GGA-PBEsol run on perovskite SrTiO3 with 3 Ba for Sr in 4 formula units, lowest arrangement found, stress-free, space group Pm, pseudocubic axes a ≤ b ≤ c, single domain at 0 K and fixed strain (remark: the same calculation in r2SCAN+rVV10 missed its lab check; a lower form of the perovskite cell exists; functionals disagree over twofold along one direction; the cell is polar, so this may be a frozen ferroelectric's response; omits the quantum motion that keeps real SrTiO3 non-polar) finished: mean static permittivity = 78.4, static permittivity along a = 88.5, static permittivity along b = 73.4, static permittivity along c = 73.4